Calculated properties

r2SCAN run on amorphous In-Ga-Zn oxide (In:Ga:Zn = 1:4:1), O atom (bonded to 2 In and 1 Ga; 3.22 Å from the defect) at an O vacancy with one H 2.6 Å away (charge -1; as H on metal; the missing O was bonded to 1 In and 2 Ga; the metals nearest to the vacant site are Ga at 1.4 Å, In at 1.9 Å, Ga at 2.1 Å, Zn at 3.1 Å and Ga at 3.4 Å) (remark: such values missed their lab check; a learned potential made the glass; metals trap two of the electrons, and in HSE06 such forms are almost never as stable as charge +1) finished: ¹⁷O quadrupole coupling C_Q (eQV_zz/h) = 4.99 MHz, quadrupolar asymmetry parameter η_Q = 0.46
HSE06 on r2SCAN geometries run on amorphous InZnO_x (In/Zn = 2/1), O atom (neighbours Zn at 1.91 Å (which has 5 O), Zn at 1.92 Å (4 O), In at 2.24 Å (4 O); 3.1 Å from the defect) at an O vacancy (charge 0; the missing O was bonded to 3 In; nearest metals In at 1.3 Å, In at 1.7 Å, In at 3.4 Å, Zn at 3.5 Å and In at 3.5 Å) (remark: such values missed their lab check; a learned potential made the glass; the structure isn't a minimum in HSE06; it may ionize in a larger cell; includes a lasting rearrangement of the glass) finished: ¹⁷O quadrupole coupling C_Q (eQV_zz/h) = 2.73 MHz, quadrupolar asymmetry parameter η_Q = 0.32
HSE06 on r2SCAN geometries run on amorphous phase of In-Ga-Zn-O with 1:1:2 cation stoichiometry, O atom (bonded to 1 In, 1 Ga and 1 Zn; to 1 In, 1 Ga and 2 Zn without the defect; 2.54 Å from the defect) at an O vacancy (charge 0; the missing O was bonded to 2 In, 1 Ga and 1 Zn; nearest metals Ga at 1.6 Å, In at 1.9 Å, Zn at 2.3 Å, In at 2.7 Å and Ga at 3.0 Å) (remark: such values missed their lab check; a learned potential made the glass; includes a lasting rearrangement of the glass) finished: ¹⁷O quadrupole coupling C_Q (eQV_zz/h) = 5.44 MHz
HSE06 on r2SCAN geometries run on amorphous In-Ga oxide (In:Ga = 1:2), O atom (bonded to 1 In and 2 Ga; 3.99 Å from the defect) (the lower in coupling of 2 such) at an O vacancy holding two H (charge 0; as two H on metals; the missing O was bonded to 3 Ga; nearest metals Ga at 1.9 Å, Ga at 2.3 Å, Ga at 2.4 Å, Ga at 2.9 Å and Ga at 3.0 Å) (remark: such values missed their lab check; a learned potential made the glass) finished: ¹⁷O quadrupole coupling C_Q (eQV_zz/h) = 5.29 MHz
r2SCAN run on amorphous GaZnO_x (Ga/Zn = 1/1), O atom (bonded to 3 Ga and 1 Zn; 2.87 Å from the defect) at an O vacancy (charge 0; the missing O was bonded to 1 Ga and 2 Zn; nearest metals Ga at 1.5 Å, Zn at 1.6 Å, Zn at 1.7 Å, Zn at 3.5 Å and Zn at 3.6 Å) (remark: such values missed their lab check; a learned potential made the glass) finished: ¹⁷O quadrupole coupling C_Q (eQV_zz/h) = -3.82 MHz, quadrupolar asymmetry parameter η_Q = 0.38
r2SCAN run on amorphous phase of In-Ga-Zn-O with 10:1:1 cation stoichiometry, O atom (bonded to 4 In; 3.84 Å from the defect) at an O vacancy holding one H (charge -1; as H on metal; the missing O was bonded to 2 In and 1 Ga; nearest metals In at 1.6 Å, In at 2.1 Å, Ga at 2.4 Å, Zn at 3.6 Å and In at 3.9 Å) (remark: such values missed their lab check; a learned potential made the glass; it may ionize in a larger cell; metals trap two of the electrons, and in HSE06 such forms are almost never as stable as charge +1) finished: ¹⁷O quadrupole coupling C_Q (eQV_zz/h) = 1.96 MHz, quadrupolar asymmetry parameter η_Q = 0.74
r2SCAN run on amorphous GaZnO_x (Ga/Zn = 1/2), O atom (bonded to 4 Zn; 2.89 Å from the defect) at an O vacancy holding two H (charge +2; as one H on metal and a hydroxyl; the missing O was bonded to 1 Ga and 3 Zn; nearest metals Zn at 1.7 Å, Zn at 2.0 Å, Zn at 2.9 Å, Ga at 3.0 Å and Zn at 3.1 Å) (remark: such values missed their lab check; a learned potential made the glass; includes a lasting rearrangement of the glass) finished: ¹⁷O quadrupole coupling C_Q (eQV_zz/h) = 2.13 MHz, quadrupolar asymmetry parameter η_Q = 0.55
HSE06 on r2SCAN geometries run on amorphous In-Ga-Zn oxide (In:Ga:Zn = 3:1:1), O atom (bonded to 3 In; 3.69 Å from the defect) at an O vacancy (charge 0; the missing O was bonded to 2 In and 2 Zn; nearest metals Zn at 1.5 Å, In at 1.9 Å, In at 2.3 Å, Zn at 2.3 Å and Zn at 3.5 Å) (remark: such values missed their lab check; a learned potential made the glass; it may ionize in a larger cell) finished: ¹⁷O quadrupole coupling C_Q (eQV_zz/h) = 5.48 MHz
LAK on r2SCAN geometries run on amorphous InGaO_x (In/Ga = 1/1), O atom (bonded to 1 In and 2 Ga; 2.53 Å from the defect) at interstitial H (charge +1; as a hydroxyl; nearest metals In at 2.7 Å, In at 2.7 Å, In at 2.8 Å, Ga at 3.0 Å and Ga at 3.4 Å) (remark: such values missed their lab check; a learned potential made the glass) finished: ¹⁷O quadrupole coupling C_Q (eQV_zz/h) = 5.43 MHz
LAK on r2SCAN geometries run on amorphous InGaO_x (In/Ga = 1/5), O atom (bonded to 1 In and 2 Ga; 3.58 Å from the defect) at interstitial H (charge -1; as H on metal; nearest metals Ga at 1.9 Å, In at 1.9 Å, Ga at 3.0 Å, Ga at 3.2 Å and Ga at 3.5 Å) (remark: such values missed their lab check; a learned potential made the glass; usually not the lowest form at this charge) finished: ¹⁷O quadrupole coupling C_Q (eQV_zz/h) = 4.68 MHz
HSE06 on r2SCAN geometries run on amorphous phase of In-Ga-Zn-O with 2:3:1 cation stoichiometry, O atom (bonded to 1 In, 1 Ga and 1 Zn; 3.05 Å from the defect) at interstitial H (charge -1; as a hydroxyl; nearest metals Ga at 2.6 Å, Ga at 2.6 Å, Ga at 2.8 Å, Ga at 3.4 Å and Zn at 3.4 Å) (remark: such values missed their lab check; a learned potential made the glass; it may ionize in a larger cell; metals trap two of the electrons, and in HSE06 such forms are almost never as stable as charge +1) finished: ¹⁷O quadrupole coupling C_Q (eQV_zz/h) = 5.13 MHz
LAK on r2SCAN geometries run on amorphous Ga-Zn oxide (Ga:Zn = 5:1), O atom (bonded to 2 Ga and 2 Zn at 1.85 to 2.48 Å), defect-free, quenched sample 6 (remark: such values missed their lab check; a learned potential made the glass) finished: ¹⁷O quadrupole coupling C_Q (eQV_zz/h) = 4.60 MHz
LAK on r2SCAN geometries run on amorphous phase of In-Ga-Zn-O with 3:2:1 cation stoichiometry, O atom (bonded to 2 In and 1 Ga; 2.65 Å from the defect) at interstitial H (charge -1; as H on metal; nearest metals Ga at 1.7 Å, In at 2.1 Å, In at 2.1 Å, In at 2.9 Å and Ga at 3.2 Å) (remark: such values missed their lab check; a learned potential made the glass; usually not the lowest form at this charge) finished: ¹⁷O quadrupole coupling C_Q (eQV_zz/h) = 5.71 MHz
HSE06 on r2SCAN geometries run on amorphous In-Zn oxide (In:Zn = 1:1), O atom (bonded to 2 In and 2 Zn; 3.50 Å from the defect) at interstitial H (charge -1; as a hydroxyl; nearest metals In at 2.2 Å, Zn at 2.3 Å, Zn at 2.3 Å, Zn at 2.5 Å and Zn at 2.8 Å) (remark: such values missed their lab check; a learned potential made the glass; it may ionize in a larger cell; metals trap two of the electrons, and in HSE06 such forms are almost never as stable as charge +1) finished: ¹⁷O quadrupole coupling C_Q (eQV_zz/h) = -3.28 MHz
r2SCAN run on amorphous phase of In-Ga-Zn-O with 1:3:6 cation stoichiometry, O atom (bonded to 3 In; to 3 In and 1 Zn without the defect; 3.19 Å from the defect) at interstitial H (charge +1; as a hydroxyl; nearest metals Zn at 2.3 Å, Zn at 2.4 Å, Zn at 2.5 Å, Zn at 2.6 Å and In at 2.8 Å) (remark: such values missed their lab check; a learned potential made the glass; includes a lasting rearrangement of the glass) finished: ¹⁷O quadrupole coupling C_Q (eQV_zz/h) = 4.60 MHz, quadrupolar asymmetry parameter η_Q = 0.62
LAK on r2SCAN geometries run on Ga₂O₃ with an amorphous structure, O atom (of a hydroxyl; neighbours Ga at 1.88 Å (which has 4 O), Ga at 1.88 Å (5 O); H at 1.015 Å; 1.01 Å from the defect) at interstitial H (charge -1; as a hydroxyl; nearest metals Ga at 2.4 Å, Ga at 2.4 Å, Ga at 2.5 Å, Ga at 3.0 Å and Ga at 3.2 Å) (remark: such values missed their lab check; a learned potential made the glass; metals trap two of the electrons) finished: ¹⁷O quadrupole coupling C_Q (eQV_zz/h) = 6.78 MHz, quadrupolar asymmetry parameter η_Q = 0.55